Computed values

RPBE predicts that C3Si in #115 (+1% biaxial strain in the (001) plane) has a strain energy of 2.818 meV atom⁻¹ and an average in-plane stress (σ_xx + σ_yy)/2 (tensile > 0) of 5.557 GPa.
SevenNet-l3i5+D3(BJ) (machine-learned potential) gives AlIn2AsSb2 in #156 (remark: without LO-TO splitting) a highest Γ-point phonon frequency of 339 1/cm.